Computed values

compound; space group; theory; remark; energy of mixing ΔE_mix (reference states: ZrMnRhGe and HfMnRhGe, both in space group F-43m) [meV per atom]
HfZr3Mn4Rh4Ge4; #215; r²SCAN+rVV10; doubtful: it includes the strain energy of another functional's geometry; -0.200